Calculated properties

EAM (force field) predicts that the AgCu₆(010) surface in Immm (5.2 Å film) has a surface energy γ of 1.28 J/m2. r²SCAN predicts that the V₂Pt(001) surface in Fmmm (11.7 Å film) has a surface energy γ of 3.46 J/m2. SevenNet-l3i5 (machine-learned potential) predicts that the Y₂Ni₂Cu₃(100) surface in C2/m (8.8 Å film) has a surface energy γ of 0.96 J/m2. HSE gives the (10-10) surface of HfPtGe in P-62m (5.8 Å film) (remark: doubtful: it includes the strain energy of another functional's geometry) a surface energy γ of 2.29 J/m2. HSE predicts that the LaZnPO(101) surface in P4/nmm (7.3 Å film) has a surface energy γ of 0.81 J/m2. DFT-LDA gives the Mg₂Au₃Ag₄(100) surface in C2/m (8.7 Å film) (remark: doubtful: it includes the strain energy of another functional's geometry) a surface energy γ of 1.33 J/m2. N12 gives the Cd₂HgS₃(100) surface in Cmc2₁ (18.6 Å film) (remark: doubtful: it includes the strain energy of another functional's geometry) a surface energy γ of 0.29 J/m2. GGA-PBEsol gives the Ba₂AgO₄(001) surface in I4/mmm (12.9 Å film) a surface energy γ of 0.49 J/m2.